Formula; Case; Theory; Remark; Result
a-HfO2 slab with 6.7 surface OH per nm²; "reaction O-H* + Hf(MeCp)2Me(OMe) → O-Hf(MeCp)2Me* + MeOH (Hf(MeCp)2Me(OMe) = methoxo(methyl)bis(methylcyclopentadienyl)hafnium) at a full inhibitor layer of (dimethylamino)trimethylsilane (bound by SiMe3(NMe2) + H* → SiC3H9* + C2H7N; 2.5 per nm²), less one molecule per cell,, 1.19 nm² supercell, gas pressure 10 Pa"; transition-state theory on r2SCAN+rVV10; "not checked against measurements; one patch of a glass that a learned potential made; with estimated vibrations"; "log10(ν / s⁻¹) of the reaction out of the adsorbed state at 250 °C 9.5; lg(k/s⁻¹) for the reaction starting from the adsorbed state, 250 °C -5.3"
amorphous Ta2O5 with 4.7 OH per nm²; reaction O-H* + MoOF4 → O-MoF4(OH)*, 1.27 nm² cell, gas at 10 Pa; transition-state theory on r2SCAN+rVV10; "this method missed its lab check on sticking probabilities; a lower path may exist; a proton moves first, over the path's highest saddle; includes a surface proton's move; one patch of a glass that a learned potential made; other bonds change too; the slab has a lower form"; "log10(ν / s⁻¹) of the reaction out of the adsorbed state at 250 °C 13.4; lg(k/s⁻¹) for the reaction starting from the adsorbed state, 250 °C 10.3"
clean TiN(100); "reaction Mo(PhEt)2 → Mo(PhEt)* + PhEt* (Mo(PhEt)2 = bis(ethylbenzene)molybdenum) at a full inhibitor layer of aniline (bound by aniline → C6H6N* + ½ H2; 4.5 per nm²), less one molecule per cell,, 1.78 nm² supercell, gas pressure 10 Pa"; transition-state theory on r2SCAN+rVV10; "not checked against measurements; from a constrained structure, not a true saddle; with estimated vibrations"; "log10(ν / s⁻¹) of the reaction out of the adsorbed state at 250 °C 12.8; lg(k/s⁻¹) for the reaction starting from the adsorbed state, 250 °C -37.0"
Ru(0001) surface covered by a quarter monolayer of oxygen on hcp sites in a (2×2) pattern; reaction RuCp2 → Ru(C5H5)* + C5H5* (RuCp2 = bis(cyclopentadienyl)ruthenium), 1.01 nm² supercell, gas pressure 10 Pa; transition-state theory on r2SCAN+rVV10; "this method missed its lab check on sticking probabilities; the saddle covers only part of the step; with estimated vibrations"; "log10(ν / s⁻¹) of the reaction out of the adsorbed state at 250 °C 13.0; lg(k/s⁻¹) for the reaction starting from the adsorbed state, 250 °C 5.8"
amorphous SiO2 with 4.1 OH per nm²; "reaction [C2F3O2]* + Ru(EtCp)2 → EtCp* + [C2F3O2]Ru(EtCp) (Ru(EtCp)2 = bis(ethylcyclopentadienyl)ruthenium) at a full inhibitor layer of CF3COOH (bound by CF3COOH + OH* → C2O2F3* + H2O; 3.4 per nm²), less one molecule per cell,, 1.45 nm² cell, gas at 10 Pa"; transition-state theory on r2SCAN+rVV10; "not checked against measurements; a higher saddle may lie on the way; from a constrained structure, not a true saddle; one patch of a glass that a learned potential made; the slab has a lower form; with estimated vibrations"; "log10(ν / s⁻¹) of the reaction out of the adsorbed state at 250 °C 11.1; lg(k/s⁻¹) for the reaction starting from the adsorbed state, 250 °C -12.8"
clean (110) surface of tungsten; "reaction Mo(MeCp)(CO)2(NO) → Mo(MeCp)(CO)(NO)* + CO* (Mo(MeCp)(CO)2(NO) = dicarbonyl(methylcyclopentadienyl)(nitrosyl)molybdenum) at a full inhibitor layer of butanethiol (bound by BuSH → C4H9* + S* + ½ H2; 2.7 per nm²), 1.48 nm² supercell, gas pressure 10 Pa"; transition-state theory on r2SCAN+rVV10; "not checked against measurements; from a constrained structure, not a true saddle; the inhibitors move aside, over an unknown barrier; the top may be a constrained point on the way into the layer; with estimated vibrations"; "log10(ν / s⁻¹) of the reaction out of the adsorbed state at 250 °C 9.3; lg(k/s⁻¹) for the reaction starting from the adsorbed state, 250 °C 0.5"
clean (111) surface of copper; "reaction HfCp(NMe2)3 → Hf(C5H5)(NMe2)2* + NMe2* (HfCp(NMe2)3 = (cyclopentadienyl)tris(dimethylamido)hafnium) at a full inhibitor layer of acetylacetone (enol) (bound by Hacac → C5H7O2* + ½ H2; 2.7 per nm²), 1.48 nm² supercell, gas pressure 10 Pa"; transition-state theory on r2SCAN+rVV10; "not checked against measurements; a structure isn't fully relaxed; from a constrained structure, not a true saddle; the inhibitors move aside, over an unknown barrier; with estimated vibrations"; "log10(ν / s⁻¹) of the reaction out of the adsorbed state at 250 °C 9.8; lg(k/s⁻¹) for the reaction starting from the adsorbed state, 250 °C -11.2"
disordered RuO2 layer on Ru(0001), with 3.8 OH per nm² (a model of ruthenium's native oxide); "reaction O-[C3H9Si]* + Ru(EtCp)2 → O-Ru(EtCp)* + [C3H9Si]EtCp (Ru(EtCp)2 = bis(ethylcyclopentadienyl)ruthenium) at a full inhibitor layer of (dimethylamino)trimethylsilane (bound by SiMe3(NMe2) + H* → SiC3H9* + C2H7N; 2.5 per nm²), 1.57 nm² supercell, gas pressure 10 Pa"; transition-state theory on r2SCAN+rVV10; "not checked against measurements; from a constrained structure, not a true saddle; one patch of a glass that a learned potential made; with estimated vibrations"; "log10(ν / s⁻¹) of the reaction out of the adsorbed state at 250 °C 12.6; lg(k/s⁻¹) for the reaction starting from the adsorbed state, 250 °C -29.2"
a-Si3N4 surface bearing 4.3 NH2 groups and 4.3 NH groups per nm²; "reaction N-H* + RuCpEt(CO)2 → N-RuEt(CO)2* + CpH (RuCpEt(CO)2 = dicarbonyl(cyclopentadienyl)(ethyl)ruthenium) at a full inhibitor layer of acetic acid (bound by AcOH + NH2* → C2H3O2* + NH3; 4.3 per nm²), 1.16 nm² supercell, gas pressure 10 Pa"; transition-state theory on r2SCAN+rVV10; "not checked against measurements; its edge-sharing tetrahedra may be unusually reactive; one patch of a glass that a learned potential made; the slab has a lower form; with estimated vibrations"; "log10(ν / s⁻¹) of the reaction out of the adsorbed state at 250 °C 12.3; lg(k/s⁻¹) for the reaction starting from the adsorbed state, 250 °C -13.4"
clean (110) surface of molybdenum; "reaction MoO2Cl2 → MoO2Cl* + Cl* at a full inhibitor layer of pyrrole (bound by pyrrole → C4H4N* + ½ H2; 4.6 per nm²), 1.54 nm² supercell, gas pressure 10 Pa"; transition-state theory on r2SCAN+rVV10; "not checked against measurements; from a constrained structure, not a true saddle; the adsorbed precursor is ionized, so this holds only at about one per cell; the inhibitors move aside, over an unknown barrier; the top may be a constrained point on the way into the layer; with estimated vibrations"; "log10(ν / s⁻¹) of the reaction out of the adsorbed state at 400 °C 11.8; lg(k/s⁻¹) for the reaction starting from the adsorbed state, 400 °C 10.3"
bare Pt(111); "reaction HfCpCl3 → C5H4Cl3Hf* + H* (by C-H scission; HfCpCl3 = trichloro(cyclopentadienyl)hafnium), 1.07 nm² cell, gas at 10 Pa"; transition-state theory on r2SCAN+rVV10; "this method missed its lab check on sticking probabilities; its electronic state is in doubt; with estimated vibrations"; "log10(ν / s⁻¹) of the reaction out of the adsorbed state at 250 °C 12.7; lg(k/s⁻¹) for the reaction starting from the adsorbed state, 250 °C 6.4"
hydroxylated monoclinic ZrO2 (-111) surface with a bridging OH density of 4.5 nm⁻²; reaction O-H* + HfCp(NMe2)3 → O-Hf(NMe2)3* + CpH (HfCp(NMe2)3 = (cyclopentadienyl)tris(dimethylamido)hafnium), 1.33 nm² supercell, gas pressure 10 Pa; transition-state theory on r2SCAN+rVV10; "this method missed its lab check on sticking probabilities; a lower, reacted state exists; includes a rearrangement of the surface; other bonds change too; with estimated vibrations"; "log10(ν / s⁻¹) of the reaction out of the adsorbed state at 250 °C 13.1; lg(k/s⁻¹) for the reaction starting from the adsorbed state, 250 °C 7.7"
a-TiO2 slab with 4.1 surface OH per nm²; "reaction O-[C5H13O2Si]* + MoCl5 → O-MoCl4* + [C5H13O2Si]Cl at a full inhibitor layer of trimethoxy(propyl)silane (bound by Si(nPr)(OMe)3 + H* → SiC5H13O2* + CH4O; 2.0 per nm²), 1.46 nm² supercell, gas pressure 10 Pa"; transition-state theory on r2SCAN+rVV10; "not checked against measurements; an unconfirmed saddle; one patch of a glass that a learned potential made; with estimated vibrations"; "log10(ν / s⁻¹) of the reaction out of the adsorbed state at 400 °C 11.2; lg(k/s⁻¹) for the reaction starting from the adsorbed state, 400 °C 0.1"
H-passivated Si(100)-2×1 with each dimer atom bonded to one H; reaction Si-H* + Hf(MeCp)2Me(OMe) → Si-Me* + HfH(MeCp)2(OMe) (Hf(MeCp)2Me(OMe) = methoxo(methyl)bis(methylcyclopentadienyl)hafnium), 1.18 nm² supercell, gas pressure 10 Pa; transition-state theory on r2SCAN+rVV10; "this method missed its lab check on sticking probabilities; with estimated vibrations"; "log10(ν / s⁻¹) of the reaction out of the adsorbed state at 250 °C 11.9; lg(k/s⁻¹) for the reaction starting from the adsorbed state, 250 °C -1.8"
hexagonal La2O3(0001) surface with a hydroxyl density of 10.0 OH/nm²; reaction aniline → NHPh* + H* (by N-H scission), 1.20 nm² supercell, gas pressure 10 Pa; transition-state theory on r2SCAN+rVV10; "this method missed its lab check on sticking probabilities; includes a rearrangement of the surface; the slab has a lower form; the surface has many forms, and lower ones may exist; with estimated vibrations"; "log10(ν / s⁻¹) of the reaction out of the adsorbed state at 250 °C 12.6; lg(k/s⁻¹) for the reaction starting from the adsorbed state, 250 °C 10.2"